DFT results

Calculations on the gas-phase dissociative ionization e⁻ + GeH(OMe)2 → Ge(OMe)2⁺ (rearranged) + H + 2 e⁻ with B2GP-PLYP-D3(BJ)//ωB97X-D3(BJ) (remark: not checked against measurements) yield a 0 K thermochemical limit for the reaction of 9.92 eV.
Calculations on electron-impact ion-pair formation from gas-phase CF₃COOH giving CF₂C(O)OH⁺ and F⁻ (parent molecule: trifluoroacetic acid) with PBE0-D3(BJ)//ωB97X-D3(BJ) (remark: not checked against measurements) yield a 0 K thermochemical limit for the reaction of 10.62 eV.
With ωB97M-V//ωB97X-D3(BJ), we obtain for e + Si(GeH₃)Cl₃ → Cl + Si(GeH₃)Cl₂+ + 2e (dissociative ionization, gas phase) (remark: not checked against measurements) a 0 K thermochemical limit for the reaction of 11.77 eV.
With B2GP-PLYP-D3(BJ)//ωB97X-D3(BJ), we obtain for the gas-phase dissociative ionization e⁻ + Zr(OMe)4(CO) → Zr(OMe)3(CO) + OCH3⁺ (rearranged) + 2 e⁻ (remark: not checked against measurements) a 0 K thermochemical limit for the reaction of 11.64 eV.
With B2GP-PLYP-D3(BJ)//ωB97X-D3(BJ), we obtain for the gas-phase dissociative ionization e⁻ + MoO(OEt) → MoO⁺ + OEt + 2 e⁻ (remark: not checked against measurements; a ground state's spin is unsure; a structure keeps a stray imaginary mode) a 0 K thermochemical limit for the reaction of 12.05 eV.
With CCSD(T)//ωB97X-D3(BJ), we obtain for the reaction SeO(OH)₂(g) + e⁻ → SeO(OH)⁺(g) + OH⁻(g) + e⁻ (remark: not checked against measurements) a 0 K thermochemical limit for the reaction of 10.06 eV.
Calculations on the dissociative attachment process e + SOBr → O + SBr⁻ in the gas phase with CCSD(T)//ωB97X-D3(BJ) (remark: not checked against measurements) yield a 0 K thermochemical limit for the reaction of 2.04 eV.
With ωB97M-V//ωB97X-D3(BJ), we obtain for the gas-phase dissociative ionization e⁻ + SiCl3(NHtBu) → SiCl3 + NHtBu⁺ (rearranged) + 2 e⁻ (remark: not checked against measurements) a 0 K thermochemical limit for the reaction of 9.47 eV.
Calculations on the gas-phase dissociative ionization e⁻ + NbO(NH2)2 → Nb(NH2)2⁺ + O + 2 e⁻ with r²SCAN-D4//ωB97X-D3(BJ) (remark: not checked against measurements) yield a 0 K thermochemical limit for the reaction of 14.18 eV.
Calculations on the gas-phase dissociative ionization e⁻ + CrMe2 → CrMe + CH3⁺ + 2 e⁻ with CCSD(T)//ωB97X-D3(BJ) (remark: not checked against measurements) yield a 0 K thermochemical limit for the reaction of 11.91 eV.
With CCSD(T)//ωB97X-D3(BJ), we obtain for the gas-phase dissociative electron attachment e⁻ + SiFClI → SiClI⁻ + F (remark: not checked against measurements) a 0 K thermochemical limit for the reaction of 3.16 eV.
Calculations on the gas-phase dissociative electron attachment e⁻ + RhCp(CO)(OH2) → RhCp(CO)⁻ + H2O with r²SCAN-D4//ωB97X-D3(BJ) (remark: not checked against measurements) yield a 0 K thermochemical limit for the reaction of -0.82 eV.